DFT results

Within rev-vdW-DF2, a layer of atomic H on the TiN(100) surface (θ_H = 9.8 atoms/nm²) (remark: this method missed its lab check on pure metals; metastable, as a structure with two adatoms bonded lies lower) is found to have a ΔE_ads per H atom referenced to ½ H2(g), exothermic negative of 0.37 eV.